Q: What does GGA-PBEsol give for Co$_{4}$Al$_{3}$Ge (Pmmm, No. 47) (-3% uniaxial strain parallel to [001])?
A: The net magnetic moment μ is 0.00 Bohr magnetons per atom.

Task: estimate the DFT-LDA result for BiGa$_{2}$FeO$_{6}$ (R3, No. 146) (lattice fixed to that of BiIn$_{2}$FeO$_{6}$).
Answer: net magnetic moment μ 0.50 Bohr magnetons per atom

Task: estimate the PBEsol+SOC result for MgCdCoAs$_{2}$O$_{8}$ (P1, No. 1) ((001) in-plane biaxial strain of -0.8%).
Answer: net magnetic moment μ 0.23 Bohr magnetons per atom

Task: estimate the AK13 result for RaMnTeO$_{6}$ (P312, No. 149) (at 4 GPa).
Answer: net magnetic moment μ 0.33 Bohr magnetons per atom

Task: estimate the GGA-PBEsol result for MgNi2O3 (Cmmm).
Answer: net magnetic moment μ 0.13 Bohr magnetons per atom

Task: estimate the GGA-PBEsol result for HfVO$_{4}$ (I-4m2, No. 119) (lattice fixed to that of HfSnO$_{4}$).
Answer: net magnetic moment μ 0.17 Bohr magnetons per atom

Q: What does r2SCAN meta-GGA give for NiPtF$_{6}$ (P312, No. 149)?
A: The net magnetic moment μ is 0.25 Bohr magnetons per atom.
As measured, NiPtF6 (phase not stated) has a saturation moment per atom of 0.138 μB (4.2 K).

Task: estimate the DFT-LDA result for FeCoAl (P3m1, No. 156).
Answer: net magnetic moment μ 0.71 Bohr magnetons per atom

Q: What does DFT-LDA give for TiNbCo$_{4}$Ag$_{2}$ (P-4m2, No. 115)?
A: The net magnetic moment μ is 0.05 Bohr magnetons per atom.

Task: estimate the r2SCAN+SOC result for FeAlSn (I4mm, No. 107).
Answer: net magnetic moment μ 0.33 Bohr magnetons per atom

Q: What does HSE06 hybrid DFT give for Co$_{6}$PtNi (C2/m, No. 12)?
A: The net magnetic moment μ is 1.63 Bohr magnetons per atom.

Q: What does PBEsol+SOC give for Nb$_{2}$Fe$_{3}$Al (P4/mmm, No. 123)?
A: The net magnetic moment μ is 0.17 Bohr magnetons per atom.

Q: What does rMS-RPBEl give for Sc$_{4}$TiCd$_{5}$ (P4/mmm, No. 123)?
A: The net magnetic moment μ is 0.13 Bohr magnetons per atom.

Q: What does rVV10 give for C$_{4}$H$_{24}$Cl$_{2}$N$_{8}$NiO$_{8}$S$_{4}$ (P-1, No. 2)?
A: The net magnetic moment μ is 0.04 Bohr magnetons per atom.

Q: What does PBEsol+SOC give for MnBeSe2 (P-4m2) (spins parallel)?
A: The net magnetic moment μ is 1.25 Bohr magnetons per atom.

Task: estimate the r2SCAN meta-GGA result for VFeCoNi (Pmmm, No. 47) (remark: doubtful).
Answer: net magnetic moment μ 0.46 Bohr magnetons per atom

Task: estimate the GGA-PBEsol result for UFeAs$_{2}$ (P4/nmm, No. 129).
Answer: net magnetic moment μ 0.09 Bohr magnetons per atom

Q: What does MS2 give for La$_{2}$FeScSe$_{6}$ (Fm-3m, No. 225) (at 1 GPa)?
A: The net magnetic moment μ is 0.08 Bohr magnetons per atom.

Task: estimate the TM result for FeSi$_{2}$ (I4/mmm, No. 139).
Answer: net magnetic moment μ 0.23 Bohr magnetons per atom

Q: What does optB88-vdW give for La$_{2}$CrCo$_{3}$P$_{4}$ (P-4m2, No. 115)?
A: The net magnetic moment μ is 0.23 Bohr magnetons per atom.

Task: estimate the BLYP result for NiO (I4/m) (on the lattice of ZnO).
Answer: net magnetic moment μ 1.00 Bohr magnetons per atom

Q: What does LDA+U give for Mg3MnO4 (Pmmm) (+1.6% biaxial strain in the (010) plane)?
A: The net magnetic moment μ is 0.00 Bohr magnetons per atom.

Task: estimate the GGA-PBEsol result for Fe$_{11}$Si (Cmmm, No. 65) (at 6 GPa).
Answer: net magnetic moment μ 1.87 Bohr magnetons per atom

Task: estimate the BEEF-vdW result for MnAu5 (Cmmm).
Answer: net magnetic moment μ 0.72 Bohr magnetons per atom

Q: What does GGA-PBEsol give for Fe$_{3}$Pd$_{2}$Ni (Imma, No. 74) ((001) in-plane biaxial strain of +1.6%)?
A: The net magnetic moment μ is 1.62 Bohr magnetons per atom.

Q: What does GGA-PBEsol give for CoNiAl$_{4}$O$_{8}$ (F-43m, No. 216) (remark: not the ground state)?
A: The net magnetic moment μ is 0.36 Bohr magnetons per atom.

Q: What does v2-sregTM give for MnIr$_{3}$ (I4/mmm, No. 139) (parallel spins)?
A: The net magnetic moment μ is 0.61 Bohr magnetons per atom.

Q: What does DFT-LDA give for PtNi4 (I4/mmm)?
A: The net magnetic moment μ is 0.52 Bohr magnetons per atom.

Q: What does OFR2 give for PtPdNi$_{5}$ (Imm2, No. 44)?
A: The net magnetic moment μ is 0.59 Bohr magnetons per atom.

Task: estimate the revTPSS result for Ba$_{2}$SrFeO$_{6}$ (Fm-3m, No. 225).
Answer: net magnetic moment μ 0.40 Bohr magnetons per atom

Task: estimate the r2SCAN meta-GGA result for Mn$_{4}$WIn$_{3}$ (P4/mmm, No. 123) (lattice fixed to that of Ti$_{4}$WIn$_{3}$).
Answer: net magnetic moment μ 1.66 Bohr magnetons per atom

Task: estimate the DFT-LDA result for VRuFeIn (F-43m) (on the lattice of TaRuFeIn).
Answer: net magnetic moment μ 0.00 Bohr magnetons per atom